Ti2Pd8P in Immm, no. 71 by r2SCAN => mean Bader effective charge Q_B of Ti 1.59 e, mean Bader effective charge Q_B of Pd -0.41 e, mean Bader effective charge Q_B of P 0.10 e